At the r2SCAN+U level, LuCr4Am3O12 in Pm shows a me* (DOS) of 8.1 m0, an effective density of states in the conduction band at 300 K of 5.7e+20 per cm³, an energy offset of the next same-spin conduction band of 0.04 eV, a hole eff. mass of 9.0 m0, a density-of-states mass md* for holes of 7.2 m0 and an effective density of states at the valence band edge at 300 K of 4.9e+20 per cm³.
According to r2SCAN+rVV10, Ba5Sn2Te2 in Cmce has a me* (DOS) of 3.5 m0, an effective density of states in the conduction band at 300 K of 1.6e+20 per cm³, a splitting between the lowest and second-lowest conduction bands of 0.00 eV, a hole eff. mass of 0.53 m0, a density-of-states mass md* for holes of 2.2 m0 and an effective density of states at the valence band edge at 300 K of 8.5e+19 per cm³.
According to DFT-r2SCAN, CuBaIO₆ in P312 has a me* (DOS) of 14 m0, an effective density of states in the conduction band at 300 K of 1.4e+21 per cm³, an energy offset of the next same-spin conduction band of 0.08 eV, a hole eff. mass of 12 m0, a density-of-states mass md* for holes of 16 m0 and an effective density of states at the valence band edge at 300 K of 1.7e+21 per cm³.
According to HSE06 + SOC, Pd₃SrO₄ in Pm3̄n has a me* (DOS) of 0.47 m0, an effective density of states in the conduction band at 300 K of 8.1e+18 per cm³, a hole eff. mass of 1.1 m0, a density-of-states mass md* for holes of 0.93 m0 and an effective density of states at the valence band edge at 300 K of 2.2e+19 per cm³.
At the DFT-r2SCAN level, K₂PdS₄C₄N₄ in P2₁/c shows a me* (DOS) of 10 m0, an effective density of states in the conduction band at 300 K of 8.4e+20 per cm³, a splitting between the lowest and second-lowest conduction bands of 0.00 eV, a hole eff. mass of 17 m0, a density-of-states mass md* for holes of 13 m0 and an effective density of states at the valence band edge at 300 K of 1.2e+21 per cm³.
According to r2SCAN+rVV10, C9H14Cl4 in P-1 has a me* (DOS) of 4.2 m0, an effective density of states in the conduction band at 300 K of 2.2e+20 per cm³, a splitting between the lowest and second-lowest conduction bands of 0.03 eV, a hole eff. mass of 22 m0, a density-of-states mass md* for holes of 13 m0 and an effective density of states at the valence band edge at 300 K of 1.2e+21 per cm³.
At the DFT-r2SCAN level, In2Si2O7 in C2/m shows a me* (DOS) of 0.38 m0, an effective density of states in the conduction band at 300 K of 5.9e+18 per cm³, a splitting between the lowest and second-lowest conduction bands of 3.39 eV, a hole eff. mass of 5.7 m0, a density-of-states mass md* for holes of 14 m0 and an effective density of states at the valence band edge at 300 K of 1.3e+21 per cm³.
According to DFT-r2SCAN, ZnCaOSe in Pnma has a me* (DOS) of 0.26 m0, an effective density of states in the conduction band at 300 K of 3.3e+18 per cm³, a splitting between the lowest and second-lowest conduction bands of 1.21 eV, a hole eff. mass of 0.51 m0, a density-of-states mass md* for holes of 0.86 m0 and an effective density of states at the valence band edge at 300 K of 2e+19 per cm³.
According to DFT-r2SCAN, CrBa₂HO₃ in Immm has a me* (DOS) of 3.9 m0, an effective density of states in the conduction band at 300 K of 1.9e+20 per cm³, an energy offset of the next same-spin conduction band of 1.63 eV, a hole eff. mass of 4.5 m0, a density-of-states mass md* for holes of 4.0 m0 and an effective density of states at the valence band edge at 300 K of 2e+20 per cm³.
At the r2SCAN+rVV10 level, TlAsBr₃ in C2/m shows a me* (DOS) of 1.5 m0, an effective density of states in the conduction band at 300 K of 4.8e+19 per cm³, a splitting between the lowest and second-lowest conduction bands of 0.09 eV, a hole eff. mass of 1.2 m0, a density-of-states mass md* for holes of 2.0 m0 and an effective density of states at the valence band edge at 300 K of 7.1e+19 per cm³.
At the DFT-r2SCAN level, PdAgLi₂F₆ in P1 shows a me* (DOS) of 5.2 m0, an effective density of states in the conduction band at 300 K of 3e+20 per cm³, an energy offset of the next same-spin conduction band of 0.16 eV, a hole eff. mass of 4.5 m0, a density-of-states mass md* for holes of 4.6 m0 and an effective density of states at the valence band edge at 300 K of 2.5e+20 per cm³.
According to r2SCAN+rVV10, CsKTlBi in F-43m has a me* (DOS) of 0.97 m0, an effective density of states in the conduction band at 300 K of 2.4e+19 per cm³, a splitting between the lowest and second-lowest conduction bands of 1.07 eV, a hole eff. mass of 0.36 m0, a density-of-states mass md* for holes of 1.1 m0 and an effective density of states at the valence band edge at 300 K of 3e+19 per cm³.